Simulation summary

At the r²SCAN+U+rVV10 level, Cd<sub>2</sub>MnI<sub>6</sub> in #162 shows an abs(m<sub>spin</sub>) on Mn (SOC) of 4.63 μ_B. At the r²SCAN+U level, MgCdNp2O8 in Cmmm shows an abs(m<sub>spin</sub>) on Np (SOC) of 0.88 μ_B. According to r²SCAN+rVV10, Yb2CdSe4 in Fd-3m has an abs(m<sub>spin</sub>) on Yb (SOC) of 0.58 μ_B. At the r²SCAN+rVV10 level, Na<sub>3</sub>GdI<sub>2</sub>Br<sub>4</sub> in #5 shows an abs(m<sub>spin</sub>) on Gd (SOC) of 6.95 μ_B and a net spin moment μ<sub>S</sub> from a spin-orbit calculation of 6.98 μB per formula unit.